First-principles data

| Compound | Symmetry | Case | Method | Remark | Result |
|---|---|---|---|---|---|
| BaNiO₃ | P6₃mc | under biaxial strain of +2% in the (101̄0) plane | r2SCAN | doubtful | effective mass of electrons 1.62 mₑ |
| Hg₂Cd₃Se₄Te | Imm2 | - | SOGGA11 | - | theoretical Eg^dir 0.724 eV |
| Ba₄Hf₃O₁₀ | I4/mmm | under uniaxial strain of -2% in the [001] direction | PBEsol | doubtful | mh* (harmonic average over directions) 1.455 mₑ |
| Co₂Pt₂PdNi | P4mm | +1.5% equibiaxial strain in (001), other strain components zero | PBEsol | - | density of electronic states g(E) within roughly 0.2 eV on either side of the Fermi level 1.162 states/eV per atom; spin polarisation near the Fermi level -63.76 %; largest single-site spin moment (m_max) 1.933 Bohr magnetons; average in-plane stress (tensile positive) 7.495 GPa |